We ran LDA on half-Heusler LuNiSb in F-43m and found that its E_f is -0.95 eV atom⁻¹.
We ran AM05 on HgIn4Sb4S in R3m and found that its mean atomic volume is 33.2 Å³ per atom.
When ordered Sr0.5Ca0.5FBr in P-1, triclinic is calculated with PBEsol, the ε(0) is 6.7.
When SrAl4O7 (strontium dialuminate) in C2/c, monoclinic (uniaxially strained by -2% along [010]) is calculated with HSE06, the calculated band gap is 5.66 eV. Experiment gives SrAl4O7 (C2/c) an optical gap of 5.11 eV (powder, doped with 15% Dy3+, combustion synthesis, UV absorption).
We ran r2SCAN on Zr6PtPd in Pm-3 (remark: doubtful) and found that its resistivity ρ at 300 K is 90.7 micro-ohm cm.
We ran MS-B86bl on Ca2SnF8 in C2/m and found that its electron effective mass is 0.85 m0.
When RbAlS2 in Ama2, orthorhombic is calculated with r2SCAN, the E_f is -1.51 eV atom⁻¹.
When Cd7S4Te3 in R3m, rhombohedral is calculated with Stillinger-Weber (force field), the compression modulus is 50 GPa.
When Ag2PS4 in I-42m, tetragonal is calculated with PET-OMat-S (machine-learned potential), the wavenumber of the lowest-lying optical phonon at the Brillouin zone centre (negative if imaginary) is 15.73 cm^-1.
When ordered In0.5Ga0.5P in R3m, rhombohedral is calculated with r2SCAN, the a-axis length is 4.013 Å, the unit cell dimension c is 39.53 Å, the D_calc is 4.454 g/cc and the mean nearest-neighbor separation is 2.423 Å.
When V2PdN in R3m, rhombohedral is calculated with PET-OMAD-S (machine-learned potential), the wavenumber of the lowest-lying optical phonon at the Brillouin zone centre (negative if imaginary) is 108.1 cm^-1.
When AlN in Fm-3m (-1.2% biaxial strain in the (001) plane) is calculated with r2SCAN, the wavenumber of the lowest-lying optical phonon at the Brillouin zone centre (negative if imaginary) is 426.5 cm^-1, the Tr(κL)/3 at 300 K is 91.00 W/m-K, the κph(300 K) perpendicular to the c axis is 93.43 W/m-K, the c-axis lattice thermal conductivity at 300 K is 86.12 W/m-K and the direction-averaged lattice contribution to the thermal conductivity at 300 K with every element isotopically pure is 91.07 W/m-K. As measured, unstrained AlN (2H, P63mc) has a thermal conductivity of 2.85 W/(cm K). As measured, unstrained AlN (P63mc) has a thermal conductivity of 170 W/(m K) (packaging material). As measured, unstrained AlN (phase not stated) has a thermal conductivity of 266 W/(m K) (ceramic, 293 K, sintered with Y2O3 96 h at 1900 C, no grain boundary phase left, 0.04 wt% O, laser flash).
When Pb2AlTaO6 in Fm-3m is calculated with PBEsol, the zero-frequency electronic refractive index (directional average) is 2.566 and the signed birefringence (nε − nω) is 0.000.
When C40 chromium disilicide in P6222, hexagonal (-3% isotropic strain within the (0001) plane) is calculated with BLYP, the calculated minimum direct energy gap is 0.645 eV. When unstrained CrSi2 (P6222) is measured, the smallest direct gap is 0.67 eV (optical absorption).
When Hf2NbV5S12 in P1, triclinic (under biaxial strain of +3.6% in the (001) plane, other dimensions fixed) is calculated with vdW-DF3-opt1, the calculated minimum direct energy gap is 0.453 eV.
We ran EAM (force field) on Ag3PdNi in P2/m, monoclinic and found that its mean atomic volume is 15.5 Å³ per atom.
We ran PBEsol on CaHgO2 in R-3m, rhombohedral (uniaxially strained by +3% along [11-20]) and found that its strain energy per atom is 3.345 meV/atom and its axial stress under uniaxial loading (tensile positive) is 2.125 GPa.
When SrLa2AlC in P4/mmm, tetragonal is calculated with HSE06, the compression modulus is 49 GPa.
We ran vdW-DF3-opt2 on CuS2Cl in C2221, orthorhombic and found that its electron effective mass is 0.36 m0.
When ordered Ga0.75Al0.25As0.25Sb0.75 in Pmm2, orthorhombic is calculated with rSCAN (remark: doubtful: it includes the strain energy of another functional's geometry), the E_f is -0.31 eV atom⁻¹.
We ran PBEsol on B3N2P in I-4m2, tetragonal and found that its ε(0) is 9.8.
When Cd4Mg2Se5Te in P3m1, trigonal (at 0.5 GPa) is calculated with r2SCAN (remark: without LO-TO splitting), the ω_max(Γ) is 299 cm^-1.
We ran HSE06+D3(BJ) on CaThIBr5 in P1, triclinic and found that its electron effective mass is 0.84 m0.
When PbGeTe4 in I422, tetragonal (under biaxial strain of +1% in the (001) plane, other dimensions fixed) is calculated with LDA, the density of states N(E) averaged over approximately EF ± 0.2 eV is 0.228 states/eV per atom, the strain energy per atom is 2.234 meV/atom and the ⟨σ∥⟩ (tension positive) is 1.222 GPa.